First-principles data

At the r2SCAN meta-GGA level, an O atom (bonded to 2 In and 2 Zn; 3.73 Å from the defect) at an O vacancy holding one H (charge -1; as H on metal; the missing O was bonded to 4 In; nearest metals In at 1.9 Å, In at 2.2 Å, In at 2.3 Å, In at 2.7 Å and Zn at 2.9 Å) in amorphous In-Zn-O with In:Zn = 1:2 (remark: such values missed their lab check; a learned potential made the glass; it may ionize in a larger cell; metals trap two of the electrons, and in HSE06 such forms are almost never as stable as charge +1) shows a ¹⁷O C_Q of 1.96 MHz and an asymmetry parameter η of the electric field gradient tensor of 0.41. At the HSE06 (relaxed in HSE06) level, H_i in a-In-Ga-Zn-O (In:Ga:Zn = 1:1:4) (mean over sites) (remark: a learned potential made the glass; not checked against measurements; in r2SCAN it would probably ionise first at some sites) shows a lowest Em for one H jump from metal to metal, charge -1 of 0.72 eV. According to PBE0-D3(BJ)/SMD//B3LYP-D4, the aqueous cleavage of the Si-O bond of Si(OH)3-OSO2OH (a cluster model of SiO2 in sulfuric acid) by water (helped by H3PO4) (3 further explicit waters, etchant at 1 mol/L, an alternative to the lowest path found, associative path) (remark: this method missed its lab check) has a Gibbs energy of activation at 25 °C taken as the largest increase from the reactants or any preceding minimum of 46.2 kJ mol⁻¹. According to r2SCAN meta-GGA, an Au interstitial defect (Au_i) in α-Al2O3 in R-3c, no. 167 (net spin 0 μB at charge +5 and 1 μB at charge +4) (remark: the same atoms are lower as another defect; one charge is never the lowest (negative U); an unsure charge correction; one charge would lose its carrier to a band; from an extrapolated curve; such values missed their lab check) has a lattice relaxation energy in charge state +5, starting from the relaxed structure of charge state +4 of 1.14 eV and a HR factor, q = +5, starting at the q = +4 geometry of 16. At the ωB97M-V//ωB97X-D3(BJ) level, gaseous RuBr4⁻ (quartet, anion of: ruthenium tetrabromide) (remark: a ground state's spin is unsure) shows an electronic energy difference (sextet minus quartet) of 0.06 eV and a ΔE_elec (doublet − quartet) of 0.24 eV. According to optB88-vdW//rev-vdW-DF2, the reaction chain-C6* → CCCC* + C2* on Al/Co-terminated CoAl(110) (chain-C6: a chain of bare carbon atoms) (remark: the same calculation in rev-vdW-DF2 missed its lab check; the barrier may be too low, as DFT didn't follow the whole path) has a barrier height from the adsorbed reactant to the transition state of 1.48 eV. At the RPBE//rev-vdW-DF2 level, the reaction SiF3I* → SiF2I* + F* on Si-terminated hexagonal MoSi2(10-11) (remark: a lower path, on which other bonds change too, may exist; further bonds break past the saddle) shows an apparent activation energy relative to the gas-phase reactant of 1.59 eV. At the r2SCAN with semicore states level, an O atom (bonded to 2 In, 1 Ga and 1 Zn at 1.90 to 2.32 Å) in low-density amorphous structure of InGaZnO4 at 4.75 grams per cubic centimetre (defect-free, quenched sample 7) (remark: such values missed their lab check; a learned potential made the glass) shows a ¹⁷O C_Q of -2.33 MHz. According to HSE06 hybrid DFT, interstitial Li in wurtzite ZnO in P63mc (with the pure elements as reservoirs) (remark: a lower state may be missing; not checked against measurements) has a defect formation enthalpy with the Fermi energy at midgap of -1.56 eV, a favoured charge state with the Fermi energy at the middle of the band gap of 1 e and a ΔEf(q = +1) with the Fermi energy at the VBM of -2.83 eV. According to r2SCAN+rVV10, the reaction Hf(NMe2)4 → Hf(NMe2)3* + NMe2* (Hf(NMe2)4 = tetrakis(dimethylamido)hafnium) at a full inhibitor layer of 1,3-dimethylimidazol-2-ylidene (bound by IMe → C5H7N2* + ½ H2; 3.4 per nm²) on clean W(110) (1.48 nm² cell) has a Bader charge on the reacting W atom in the transition state of 0.26 e, a Bader charge on the reacting Hf atom in the transition state of 2.34 e and a Bader charge on the reacting N atom in the transition state of -1.16 e. At the HSE06 on r2SCAN+rVV10 geometries level, a freestanding (011)-oriented HfO2 thin film 8 cation layers thick, cut from the ferroelectric orthorhombic Pca2_1 phase (polar axis c, with 2 × (F⁻ added on the positive face and O replaced by F on the negative face) per 37 Å² cell) (remark: not checked against measurements; it may have no barrier to the lower form; only metastable) shows a vacuum level offset ΔE_vac (positive polar face minus negative polar face) of 0.40 eV. According to r2SCAN+rVV10, orthorhombic antipolar ZrO2 (space group No. 61, Pbca) containing lead on 6.25% of its cation sites and charge-balancing oxygen vacancies on 3.12% of its O sites (stress-free, one quasi-random Zr30Pb2O62 cell) has a volume per cation site of 33.98 Å³. According to HISS, an interstitial O2 molecule in a-InGaZnO of composition In:Ga:Zn = 3:2:1 (at a site beside a void where it rests at charge 0 as a triplet O2 molecule, with O bonded to no metal, and O bonded to no metal) (remark: a learned potential made the glass; not checked against measurements, and a related check on crystals missed; one site in one model; includes a lasting rearrangement of the glass) has a (0/2-) CTL below the CBM of 0.41 eV and a (-/2-) CTL below the CBM of 0.60 eV. At the r2SCAN with semicore states level, an O atom (bonded to 3 In and 1 Zn at 2.10 to 2.40 Å) in amorphous InGaZnO_x (In/Ga/Zn molar ratio 3/1/1) (defect-free, quenched sample 4) (remark: such values missed their lab check; a learned potential made the glass) shows a ¹⁷O C_Q of 3.42 MHz. According to transition-state theory on rev-vdW-DF2//r2SCAN+rVV10, the reaction [C5H13O2Si]* + HfCl4 → Cl* + [C5H13O2Si]HfCl3* at a full inhibitor layer of trimethoxy(propyl)silane (bound by Si(nPr)(OMe)3 + H* → SiC5H13O2* + CH4O; 2.3 per nm²), less one molecule per cell, on hydroxylated ZrO2(-111) in the monoclinic phase, with 4.5 bridging OH/nm² (1.33 nm² cell, gas at 10 Pa) (remark: not checked against measurements; with estimated vibrations) has a log k (base 10, k in s⁻¹) for the surface reaction from the adsorbed state at 250 °C of -17.2. According to r2SCAN with semicore states, an O atom (bonded to 2 In and 2 Zn at 2.00 to 2.19 Å) in amorphous In-Zn-O with In:Zn = 2:1 (defect-free, quenched sample 1) (remark: such values missed their lab check; a learned potential made the glass) has a ¹⁷O C_Q of -2.69 MHz. At the r2SCAN+rVV10 level, a gain peak (mostly the Si-H stretch of SiH bonded to three Si) in the infrared difference spectrum (after less before, reacting groups only, field normal to the surface, 20 cm-1 line width) of the step Si-H* + SiMe3Cl → Si-SiMe3* + HCl on Si(100)-(2×1) with the dangling bond of each dimer atom saturated by H (1.2 nm² cell) (remark: not checked against measurements; this method's intensities are noisy on Si and Ge, and weak ones by twofold or more; the product may have lower forms) shows a height-matched single-line IR intensity gained per simulation cell of 12 km/mol. At the transition-state theory on r2SCAN+rVV10 level, (3-aminopropyl)triethoxysilane adsorbed on a-SiO2 with a surface OH coverage of 4.1 per nm² (1.45 nm² cell) (remark: not checked against measurements; one patch of a glass that a learned potential made; the slab has a lower form) shows an activation energy of non-dissociative desorption at 250 °C (Arrhenius) of 1.65 eV, a log10 of the pre-exponential for desorption of the adsorbed molecule without reaction, in s⁻¹, at 250 °C of 21.6, a common logarithm of k_des in s⁻¹ for the molecularly adsorbed species leaving intact at 150 °C of 1.9, a common logarithm of k_des in s⁻¹ for the molecularly adsorbed species leaving intact at 250 °C of 5.7, a common logarithm of k_des in s⁻¹ for the molecularly adsorbed species leaving intact at 350 °C of 8.2 and a common logarithm of k_des in s⁻¹ for the molecularly adsorbed species leaving intact at 450 °C of 10.0. According to rev-vdW-DF2, the Ta(CH3C(CH2)CH3)F4 surface species on the Al-terminated (110) facet of Al3Ta has a d_max(Ta-F) within the adsorbate of 2.24 Å. At the ωB97M-V//PBE0-D3(BJ) level, the gas-phase reaction SeH(NCO) → Se + HNCO (remark: not checked against measurements; the products need a change of spin) shows a Δ‡H at 298 K (one step) of 176.4 kJ mol⁻¹, a one-step activation free energy at 298 K and 1 bar of 176 kJ mol⁻¹, a one-step activation free energy at 500 K and 1 bar of 177 kJ mol⁻¹ and a one-step activation free energy at 700 K and 1 bar of 177 kJ mol⁻¹. At the r2SCAN with semicore states level, amorphous InGaZnO_x (In/Ga/Zn molar ratio 5/1/3) (defect-free) (remark: such values missed their lab check; a learned potential made the glass) shows a mean size of the quadrupole coupling C_Q of ⁶⁷Zn (highest of 4 quenched samples) of 22.6 MHz, a scatter (1σ) of the mean size of the quadrupole coupling C_Q of ⁶⁷Zn (over 4 quenched samples) of 1.1 MHz, a mean size of the quadrupole coupling C_Q of ⁷¹Ga (mean over 4 quenched samples) of 16.5 MHz, a mean size of the quadrupole coupling C_Q of ⁷¹Ga (lowest of 4 quenched samples) of 15.6 MHz, a mean size of the quadrupole coupling C_Q of ⁷¹Ga (highest of 4 quenched samples) of 18.2 MHz and a scatter (1σ) of the mean size of the quadrupole coupling C_Q of ⁷¹Ga (over 4 quenched samples) of 1.2 MHz. According to r2SCAN meta-GGA, N on O's site in amorphous In-Ga-Zn oxide (In:Ga:Zn = 1:1:2) (charge 0, with N bonded to Zn at 1.96 Å, In at 2.14 Å, Zn at 2.19 Å, In at 2.20 Å) (remark: a learned potential made the glass) has a q_Bader of that N of -1.21 e. According to r2SCAN+rVV10, perovskite SrTiO3 with 1 Sc_Ti and 1 Ta_Ti substitutions in 4 formula units (lowest arrangement found, stress-free, space group P1) (remark: not checked against measurements; its symmetry isn't settled) has a mean Sr–X distance (X = bonded atom) of 2.734 Å, a length of the shortest bond to any strontium atom of 2.554 Å, an effective coordination number of Sr of 10.5, a max. Sr displacement from ideal site of 0.10 Å, a mean Ti–X distance (X = bonded atom) of 1.953 Å and a length of the shortest bond to any titanium atom of 1.889 Å. According to transition-state theory on rev-vdW-DF2//r2SCAN+rVV10, H2 adsorbed on a full inhibitor layer of ethanol (bound by EtOH → C2H5O* + ½ H2; 5.7 per nm²) on clean Ru(0001) (1.57 nm² cell, gas at 10 Pa) (remark: r2SCAN+rVV10 missed its lab check on layers' densities and losses; includes a rearrangement of the surface; the adsorbed molecule has a nearly broken bond) has a log10 of the equilibrium fractional coverage by the intact molecule at 250 °C, ignoring reactions of -9.2. At the optB88-vdW//rev-vdW-DF2 level, cyclic CH2CH2CH2CH2CH2CH adsorbed on the Mo(110) surface (remark: the same calculation in rev-vdW-DF2 missed its lab check) shows a formation energy relative to CH4(g) and H2(g) of 3.54 eV. At the HSE06 hybrid DFT level, an adatom of S on free-standing monolayer PdS2 (pentagonal) (remark: not checked against measurements) shows a binding energy of the free neutral atom to the sheet (positive if bound) of 1.98 eV. At the ωB97X-D3(BJ) level, the product complex for MoOCl4 + Si(OSiH3)3 → MoOCl3 + SiCl(OSiH3)3 in the gas phase (doublet; second reactant: a molecular model of an E′ centre, which is a threefold Si with an unpaired electron; surface modeled: silica) shows a S_rel (298 K, 1 bar, separated reactants as zero) of -222.9 J/(mol K), a Mo–O bond length (additional bond between the reactants) of 2.44 Å, a Mo-O Mayer bond order (extra bond between the reactants) of 0.14, a Hirshfeld charge of the first reactant fragment of -0.18 e and an excess of spin-up over spin-down electrons on the first reactant's atoms of 0.99. At the r2SCAN-D4//ωB97X-D3(BJ) level, gaseous Cr(CO)2 (name: dicarbonylchromium) shows a vertical ionisation energy (VIE) of 6.39 eV and an adiabatic IE of 6.19 eV. According to r2SCAN meta-GGA, wurtzite GaN with Sc on 50% of the cation sites, with the dopants filling whole columns along c (stress-free, Ga24Sc24N48 cell, uniform polarization reversal through the layered hexagonal structure) has a c-axis spontaneous polarization, half the polarization change on switching of 104.3 μC cm⁻². According to r2SCAN on r2SCAN+rVV10 geometries, a free-standing (001) film of 9 cation layers cut from rutile (P42/mnm) GeO2 (bare) (remark: not checked against measurements) has a surface energy γ (mean of both faces) of 2.32 J/m², an energy above the bulk P42/mnm rutile phase of 624.7 meV per cation and an abs(E_vac(top face) − E_vac(bottom face)) of 0.00 eV. At the ωB97M-V//ωB97X-D3(BJ) level, the gas-phase dissociation FeCpCl(CO) → FeCp(CO) + Cl (remark: not checked against measurements; a ground state's spin is unsure) shows a bond dissociation energy D_0 of 3.45 eV. At the HSE06 hybrid DFT level, P42/nmc-phase HfO2 with 6.25% Gd and 3.12% Ti cation substitution, compensated by vacancies on 1.56% of the O sites (stress-free, one quasi-random Hf29Gd2TiO63 cell) (remark: not checked against measurements; the tetragonal cell is distorted, and is tetragonal only on average) shows a tr(ε∞)/3 of 4.43.